- silicon (100) surface, 2×1 dimer reconstruction, with one chlorine atom on each dimer atom, reaction Cl* + Hf(NEtMe)4 → NEtMe* + HfCl(NEtMe)3 (Hf(NEtMe)4 = tetrakis(ethylmethylamido)hafnium), 1.18 nm² cell: r2SCAN+rVV10 lower bound on the imaginary frequency of the transition state 103 cm-1, ΔZPE‡ relative to the separated reactants 0.08 eV
- AlN(0001), with NH2 on three in four of the top Al atoms and NH3 on the rest, carrying the product of Mo(cht)(CO)3 → Mo(cht)(CO)2* + CO, reaction Mo(cht)(CO)2* + H2 → Mo(cht)(CO)2(H2) (which leaves the surface), 1.00 nm² cell: r2SCAN+rVV10 (remark: an unconfirmed saddle; the polar slab has an unscreened field) lower bound on the imaginary frequency of the transition state 248 cm-1, ΔZPE‡ relative to the separated reactants 0.06 eV